At the r2SCAN+rVV10 level, the reaction In(NMe2)* + 2 F* → In vacancy + InF2(NMe2)(g) at a top In atom (originally bonded to 6 F) on InF3(01-12) surface (in-plane supercell area: 1.17 nm2) (remark: not checked against measurements) shows a desorption energy of the etching product of 5.18 eV. At the HSE06-D3(BJ)//r2SCAN+rVV10 level, the reaction Hf(CH3)* + 3 F* → Hf vacancy + HfF3(CH3)(g) at a top Hf atom (originally bonded to 6 F) on amorphous-phase HfF4 (in-plane supercell area: 1.39 nm2) (remark: not checked against measurements; one site of one small amorphous model) shows a desorption energy of the etching product of 2.66 eV.